Simulation summary

HSE06 run on BaSrZnAs2 (space group Cmc21), neutral As vacancy (8-fold site), 30-atom cell, from the pure elements (remark: doubtful: it includes the strain energy of another functional's geometry) finished: formation energy = 3.42 eV
LDA run on tetragonal Ca2GaIr2Si (space group P4mm), H_i (q = 0) center, 24-atom cell, from the pure elements (remark: doubtful: it includes the strain energy of another functional's geometry) finished: formation energy = -0.62 eV
OFR2 run on tetragonal MgRh2Si (space group P4/mmm), Rh_Mg (q = 0) center, 32-atom cell, from the pure elements (remark: doubtful: it includes the strain energy of another functional's geometry) finished: formation energy = 1.13 eV
PBEsol run on tetragonal GaPt4Sr2Zn3 (space group P-4m2), v_Pt (q = 0) center (site 1 of 3), 30-atom cell, from the pure elements finished: formation energy = 1.56 eV
OFR2 run on rhombohedral FeO6Sc2Sr (space group R-3), v_Sc (q = 0) center, 30-atom cell, from the pure elements (remark: doubtful: it includes the strain energy of another functional's geometry) finished: formation energy = 6.89 eV
LDA run on monoclinic Ag2Ga2STe3 (space group C2), S_Te (q = 0) center (site 1 of 2), 32-atom cell, from the pure elements (remark: doubtful: it includes the strain energy of another functional's geometry) finished: formation energy = -0.05 eV
HSE06 run on tetragonal Ga3GePd4Y2 (space group P-4m2), Pd_Ga (q = 0) center (5-fold site), 30-atom cell, from the pure elements (remark: doubtful: it includes the strain energy of another functional's geometry) finished: formation energy = 1.04 eV
PET-OMat-S (machine-learned potential) run on monoclinic Fe5PdPt4 (space group C2/m), Pt_Fe (q = 0) center (site 2 of 3), 30-atom cell, from the pure elements finished: formation energy = 0.05 eV
PBEsol run on Y4ZnSe3 (space group Pm-3m), neutral Se interstitial, 32-atom cell, from the pure elements (remark: doubtful: the k-mesh, or the interpolation on it, may be too coarse) finished: formation energy = 0.10 eV
HSE06 run on Ni3Sn7 (space group Im-3m), neutral Sn vacancy (7-fold site), 40-atom cell, Sn-rich (remark: doubtful: it includes the strain energy of another functional's geometry) finished: formation energy = -0.25 eV
optB86b-vdW run on AlSCl (space group P21/m), neutral Cl interstitial, 48-atom cell, from the pure elements (remark: doubtful: it includes the strain energy of another functional's geometry) finished: formation energy = 1.14 eV
r²SCAN run on monoclinic MgSc5Se6 (space group C2/m), v_Se (q = 0) center (site 2 of 2), 36-atom cell, from the pure elements finished: formation energy = 3.85 eV
PBEsol run on K2ZnTe2 (space group C2/c), neutral Te-on-Zn antisite, 30-atom cell, from the pure elements finished: formation energy = 2.02 eV
PET-OMAD-S (machine-learned potential) run on trigonal Al4As3Ga2N3 (space group P3m1), v_N (q = 0) center (next to 4 Al), 36-atom cell, from the pure elements finished: formation energy = 3.13 eV
SevenNet-0 (machine-learned potential) run on tetragonal Co2RuW (space group P4/mmm), v_Co (q = 0) center, 32-atom cell, from the pure elements finished: formation energy = 1.99 eV
PBEsol run on hexagonal InZr3 (space group P63/mmc), In_Zr (q = 0) center (site 2 of 2), 32-atom cell, Zr-rich finished: formation energy = 1.26 eV